Within PBEsol, the (10-10) surface of wurtzite ZnO (P63mc) (8.4 Å film) is found to have an average nearest-neighbour interatomic distance of 1.900 angstrom, a film thickness t from the outermost nuclear positions of 6.569 angstrom and a separation of the closest pair of atoms of 1.844 angstrom. Within PBE, the (100) surface of SnSiO4 (C2) (5.0 Å slab) is found to have an average nearest-neighbour interatomic distance of 1.743 angstrom, a film thickness t from the outermost nuclear positions of 4.604 angstrom and a separation of the closest pair of atoms of 1.598 angstrom. The (010) surface of YSc2In2N5 (Imm2) (9.2 Å slab) was studied in r2SCAN, where its average nearest-neighbour interatomic distance equals 2.263 angstrom, its film thickness t from the outermost nuclear positions equals 7.153 angstrom and its separation of the closest pair of atoms equals 2.168 angstrom. The (010) surface of Ti3MoN2 (Imm2) (6.2 Å slab) was studied in r2SCAN, where its average nearest-neighbour interatomic distance equals 2.014 angstrom, its film thickness t from the outermost nuclear positions equals 4.401 angstrom and its separation of the closest pair of atoms equals 1.944 angstrom. The (001) surface of Na4SnS4 (P-421c) (6.9 Å slab) was studied in PBEsol, where its average nearest-neighbour interatomic distance equals 2.570 angstrom, its film thickness t from the outermost nuclear positions equals 6.042 angstrom and its separation of the closest pair of atoms equals 2.383 angstrom. Within LDA, the (010) surface of HfTiSi2 (P21/m) (3.7 Å slab) is found to have an average nearest-neighbour interatomic distance of 2.508 angstrom, a film thickness t from the outermost nuclear positions of 2.109 angstrom and a separation of the closest pair of atoms of 2.385 angstrom. The (100) surface of ZrO2 (Pca21) (13.3 Å film) was studied in PBE, where its average nearest-neighbour interatomic distance equals 2.030 angstrom, its film thickness t from the outermost nuclear positions equals 12.83 angstrom and its separation of the closest pair of atoms equals 1.994 angstrom. The (110) surface of α-W (17.9 Å slab) was studied in PBEsol, where its average nearest-neighbour interatomic distance equals 2.698 angstrom, its film thickness t from the outermost nuclear positions equals 15.46 angstrom and its separation of the closest pair of atoms equals 2.666 angstrom.